Simulation summary

Q: What does r2SCAN+rVV10 give for the reaction Te-O + HF → Te-F + H-O of one molecule with one Te-O bond in amorphous TeO2 (at one 1.89 Å bond picked for a low transition state, with the attacked Te bonded to 4 O, and the leaving O to 2 Te at an angle of 107° to the bond, at the transition state) (remark: a learned potential made the glass; the highest of 3 saddles)?
A: The net charge on the attacked Te by Bader partitioning is 2.34 e, the Bader charge on the leaving O atom is -1.18 e, the Bader effective charge of the F atom originating from the molecule is -0.80 e and the Bader charge of the transferred hydrogen is 0.68 e.